When TiVO$_{4}$ in C2/m, monoclinic is calculated with r2SCAN+U, the average second-order on-site IFC of Ti atoms is 342 N/m, the average second-order on-site IFC of V atoms is 448 N/m and the average second-order on-site IFC of O atoms is 230 N/m. We ran r2SCAN meta-GGA on CuCd2InS4 in I-42m and found that its average second-order on-site IFC of Cu atoms is 52 N/m, its average second-order on-site IFC of Cd atoms is 96 N/m, its average second-order on-site IFC of In atoms is 151 N/m and its average second-order on-site IFC of S atoms is 133 N/m. When KNaS in Pnma, orthorhombic is calculated with r2SCAN meta-GGA, the average second-order on-site IFC of K atoms is 33 N/m, the average second-order on-site IFC of Na atoms is 42 N/m and the average second-order on-site IFC of S atoms is 59 N/m. We ran r2SCAN meta-GGA on SnB$_{4}$S$_{7}$ in Pmn2$_{1}$, orthorhombic and found that its average second-order on-site IFC of Sn atoms is 68 N/m, its average second-order on-site IFC of B atoms is 240 N/m and its average second-order on-site IFC of S atoms is 220 N/m. When Sn$_{3}$O$_{4}$ in Pbam, orthorhombic is calculated with r2SCAN meta-GGA, the average second-order on-site IFC of Sn atoms is 231 N/m and the average second-order on-site IFC of O atoms is 167 N/m. When rock-salt YSb is calculated with r2SCAN+rVV10, the average second-order on-site IFC of Y atoms is 102 N/m and the average second-order on-site IFC of Sb atoms is 112 N/m. When HgBeSe$_{2}$ in I$\bar{4}$2d, tetragonal is calculated with r2SCAN meta-GGA, the average second-order on-site IFC of Hg atoms is 71 N/m, the average second-order on-site IFC of Be atoms is 105 N/m and the average second-order on-site IFC of Se atoms is 134 N/m. We ran r2SCAN meta-GGA on ZnO in P6$_{3}$mc, hexagonal and found that its average second-order on-site IFC of Zn atoms is 176 N/m and its average second-order on-site IFC of O atoms is 205 N/m. We ran r2SCAN+U on Mg$_{2}$FeNbO$_{6}$ in R3, rhombohedral and found that its average second-order on-site IFC of Mg atoms is 167 N/m, its average second-order on-site IFC of Fe atoms is 249 N/m, its average second-order on-site IFC of Nb atoms is 500 N/m and its average second-order on-site IFC of O atoms is 211 N/m. When In$_{2}$Ti$_{2}$O$_{7}$ in C2/m, monoclinic is calculated with r2SCAN meta-GGA, the average second-order on-site IFC of In atoms is 249 N/m, the average second-order on-site IFC of Ti atoms is 499 N/m and the average second-order on-site IFC of O atoms is 217 N/m. When Na$_{3}$Ca$_{3}$AlSb$_{4}$ in P6$_{3}$mc, hexagonal is calculated with r2SCAN+rVV10, the average second-order on-site IFC of Na atoms is 34 N/m, the average second-order on-site IFC of Ca atoms is 53 N/m, the average second-order on-site IFC of Al atoms is 125 N/m and the average second-order on-site IFC of Sb atoms is 87 N/m. We ran r2SCAN+rVV10 on SrSn$_{3}$Se$_{4}$ in Pm, monoclinic and found that its average second-order on-site IFC of Sr atoms is 67 N/m, its average second-order on-site IFC of Sn atoms is 71 N/m and its average second-order on-site IFC of Se atoms is 77 N/m. We ran r2SCAN+rVV10 on CrTeSe$_{4}$ in P2/m, monoclinic and found that its average second-order on-site IFC of Cr atoms is 159 N/m, its average second-order on-site IFC of Te atoms is 143 N/m and its average second-order on-site IFC of Se atoms is 97 N/m. When antiperovskite Ca3BiN in Pm-3m is calculated with r2SCAN meta-GGA, the average second-order on-site IFC of Ca atoms is 86 N/m, the average second-order on-site IFC of Bi atoms is 70 N/m and the average second-order on-site IFC of N atoms is 111 N/m. When Cr(SO$_{4}$)F in P$\bar{1}$, triclinic is calculated with r2SCAN+U, the average second-order on-site IFC of Cr atoms is 388 N/m, the average second-order on-site IFC of S atoms is 1224 N/m, the average second-order on-site IFC of O atoms is 388 N/m and the average second-order on-site IFC of F atoms is 157 N/m. When Hf2S in P63/mmc is calculated with r2SCAN meta-GGA, the average second-order on-site IFC of Hf atoms is 181 N/m and the average second-order on-site IFC of S atoms is 163 N/m. When Nd$_{2}$O$_{2}$Se in P$\bar{3}$m1, trigonal is calculated with r2SCAN meta-GGA, the average second-order on-site IFC of Nd atoms is 196 N/m, the average second-order on-site IFC of O atoms is 141 N/m and the average second-order on-site IFC of Se atoms is 103 N/m. When Na2UBr6 in P-3m1 is calculated with r2SCAN+U, the average second-order on-site IFC of Na atoms is 26 N/m, the average second-order on-site IFC of U atoms is 207 N/m and the average second-order on-site IFC of Br atoms is 50 N/m. We ran r2SCAN meta-GGA on Rb$_{2}$CeO$_{3}$ in C2/m, monoclinic and found that its average second-order on-site IFC of Rb atoms is 52 N/m, its average second-order on-site IFC of Ce atoms is 265 N/m and its average second-order on-site IFC of O atoms is 98 N/m. When claudetite II (As$_{2}$O$_{3}$) is calculated with r2SCAN+rVV10, the average second-order on-site IFC of As atoms is 377 N/m and the average second-order on-site IFC of O atoms is 234 N/m. When KTl2UI6 in R3 is calculated with r2SCAN+U, the average second-order on-site IFC of K atoms is 23 N/m, the average second-order on-site IFC of Tl atoms is 20 N/m, the average second-order on-site IFC of U atoms is 105 N/m and the average second-order on-site IFC of I atoms is 33 N/m. We ran r2SCAN meta-GGA on Sn2OF5 in C2/m and found that its average second-order on-site IFC of Sn atoms is 393 N/m, its average second-order on-site IFC of O atoms is 254 N/m and its average second-order on-site IFC of F atoms is 122 N/m. When rhombohedral Cr$_{2}$Se$_{3}$ in R$\bar{3}$, rhombohedral is calculated with r2SCAN meta-GGA, the average second-order on-site IFC of Cr atoms is 150 N/m and the average second-order on-site IFC of Se atoms is 123 N/m. When Sr$_{2}$ZnAsN in P2$_{1}$/m, monoclinic is calculated with r2SCAN meta-GGA, the average second-order on-site IFC of Sr atoms is 87 N/m, the average second-order on-site IFC of Zn atoms is 142 N/m, the average second-order on-site IFC of As atoms is 98 N/m and the average second-order on-site IFC of N atoms is 138 N/m.